Calculated properties

SCAN predicts that V₃Li intermetallic in Cmmm, orthorhombic has a density of states within about 0.2 eV of the Fermi level of 0.980 states/eV per atom and a mean Fermi velocity of 3.110 10⁵ m/s.
vdW-DF2 gives Au₃SF₂ in Immm, orthorhombic a density of states within about 0.2 eV of the Fermi level of 0.282 states/eV per atom.